Computed values

[PBEsol] MgCdS2 (Pna21), (100) surface, 10.6 Å film: E_vac − E_VBM = 6.23 eV
[AM05] (110) Mg₃MoN₄ surface (#12), 11.2 Å slab: E_vac − E_VBM = 4.13 eV
[LDA] Sb6SSe3Te5 (Cm), sheet, 1 layer (remark: doubtful): E_vac − E_VBM = 5.32 eV
[rVV10] ordered Hf₀.₆Ti₀.₄SSe (#8), 2D form, thickness 1 layer: E_vac − E_VBM = 5.69 eV
[PBEsol] (112̄0) ordered Rb₂S₀.₅Se₀.₅ surface (#166), 5.5 Å slab: E_vac − E_VBM = 3.14 eV
[r2SCAN+rVV10] (112̄0) BaCo₂F₆ surface (#162), 10.6 Å slab: E_vac − E_VBM = 5.20 eV
[rVV10] Bi₅SbSe₃Te₆ (#8), 2D form, thickness 1 layer (remark: doubtful): E_vac − E_VBM = 5.61 eV
[MS2] ilmenite-type SnTiO₃ (#148), 2D form, thickness 1 layer: E_vac − E_VBM = 5.65 eV
[WC] (010) Mg₂TaN₃ surface (#12), 9.2 Å slab: E_vac − E_VBM = 4.64 eV
[HSE12] (112̄0) ordered AlAs₀.₅Sb₀.₅ surface (#156), 4.2 Å slab: E_vac − E_VBM = 6.03 eV
[HSE06] Sn₂InSbSe₅ (#36), 2D form, 2 layers thick: E_vac − E_VBM = 4.90 eV
[HSE06] Cd3Zn2SeTe4 (I-4m2), (100) surface, 4.4 Å film: E_vac − E_VBM = 5.74 eV
[r²SCAN] (010) ordered Mg₀.₂₅Zn₀.₇₅O surface (#11), 4.5 Å slab: E_vac − E_VBM = 4.64 eV
[HSE06] (112̄0) BaCdOS surface (#186), 8.3 Å slab: E_vac − E_VBM = 5.22 eV
[PBEsol] PdN₂O₆, neutral oxygen vacancy (site 1 of 3) in a sheet, calculated in a cell of 36 atoms (remark: doubtful): E_vac − E_VBM = 7.03 eV
[HSEsol] CsAuC2 (P4/mmm), (110) surface, 13.4 Å film: E_vac − E_VBM = 5.18 eV
[HSE06] (112̄0) Li₄ZnN₂ surface (#166), 5.4 Å slab: E_vac − E_VBM = 4.38 eV
[PBEsol] (112̄0) CsSrSbBr₆ surface (#149), 11.4 Å slab (remark: doubtful: the cells may differ in a second way, such as a distortion that only some of them made, so their differences needn't come from the stated change): E_vac − E_VBM = 6.44 eV
[r²SCAN] (001) CaScAuTe₃ surface (#11), 9.6 Å slab: E_vac − E_VBM = 4.86 eV
[r²SCAN] (101̄0) ordered PbSnSe₀.₅Te₁.₅ surface (#166), 5.1 Å slab: E_vac − E_VBM = 4.74 eV
[r²SCAN] (100) Y₂MnAsO₈ surface (#119), 3.5 Å slab: E_vac − E_VBM = 6.04 eV
[revTPSS] La2STe2 (Cmc21), (110) surface, 8.7 Å film: E_vac − E_VBM = 4.94 eV
[r2SCAN+SOC] (100) HgTlCl surface (#129), 10.9 Å slab: E_vac − E_VBM = 4.94 eV
[MS2] (100) CsBr₂ surface (#139), 12.2 Å slab: E_vac − E_VBM = 5.32 eV